First-principles data

With PBE0-D3(BJ)/SMD//B3LYP-D4 with 12 explicit outer waters, we obtain for the formation of [La(SO<sub>4</sub>)(H<sub>2</sub>O)<sub>8</sub>]⁺ and H<sub>2</sub>O from [La(H<sub>2</sub>O)<sub>9</sub>]³⁺ and SO<sub>4</sub>²⁻ in aqueous solution (ligand, in any protonation state: sulfate) (remark: the same calculation in ωB97M-V/SMD missed its lab check; the method's mean absolute error on like measurements is 3.3 log units) a log10 of the stability constant at 25 °C of 5.7. With PBE0-D3(BJ)/SMD//B3LYP-D4 with no outer waters, we obtain for the aqueous equilibrium [Ce(H2O)8]³⁺ + C4H4O4²⁻ ⇌ [Ce(C4H4O4)(H2O)8]⁺ (ligand, in any protonation state: succinate) (remark: the same calculation in ωB97M-V/SMD missed its lab check; the method's mean absolute error on like measurements is 10.0 log units) a log10 of the stability constant at 25 °C of 14.0. Calculations on the aqueous equilibrium [Au(C3H4N2)(H2O)3]³⁺ + C3H4N2 ⇌ [Au(C3H4N2)2(H2O)2]³⁺ + H2O (ligand, in any protonation state: pyrazole) with LC-ωPBE-D3(BJ)/SMD//B3LYP-D4 with no outer waters (remark: the same calculation in ωB97M-V/SMD missed its lab check; the method's mean absolute error on like measurements is 10.4 log units) yield a log10 of the stability constant at 25 °C of 16.1. With r2SCAN-D4/SMD//B3LYP-D4 with no outer waters, we obtain for the aqueous equilibrium [Cr(NH2OH)(H2O)5]³⁺ + NH2OH ⇌ [Cr(NH2OH)2(H2O)4]³⁺ + H2O (ligand, in any protonation state: hydroxylamine) (remark: the same calculation in ωB97M-V/SMD missed its lab check; the method's mean absolute error on like measurements is 10.1 log units) a log10 of the stability constant at 25 °C of 8.3.